Calculations on Pd4Ni5 intermetallic (space group I4/mmm) with PBEsol+DMFT yield a largest long-lived d-shell local moment in the paramagnetic state of 0.556 μ_B and a largest instantaneous d-shell magnetic moment of 1.056 μ_B.